Computed values

r²SCAN+rVV10 predicts that Cs2Tl4Se3 [C2/m] has a net magnetic moment μ of 0.00 μB per atom.